Simulation summary

Crystal; Space group; Case; Functional; Result
AgZrPd2; P63/mmc; -; r2SCAN; B0 148 GPa
C4H8N2O4; C2/m; under 4 GPa; MN12-SX; theoretical Eg 4.56 eV
Hf6WSi; Pm-3; -; HSE06; DOS within ~0.2 eV of EF 1.110 states/eV per atom
BaSr3Pt4Te4; C2/m; uniaxial strain ∥ [010]: +0.5%; r2SCAN; "energy difference ΔE with respect to the unstrained lattice 0.144 meV/atom; applied uniaxial stress (σ > 0 for tension) 0.374 GPa"
Y4Ta2O11; P-1; -; SevenNet-0 (machine-learned potential); B0 165 GPa
Rh2Pt4In7Sn; Pm; uniaxial strain ∥ [100]: -1.6%; PET-MAD-S 1.6 (machine-learned potential); "energy difference ΔE with respect to the unstrained lattice 1.105 meV/atom; applied uniaxial stress (σ > 0 for tension) -1.125 GPa"
CO2; Cc; -; HSE06; theoretical Eg 9.50 eV
MgHg2S3; Cc; -; LDA; volume 23.9 Å³ per atom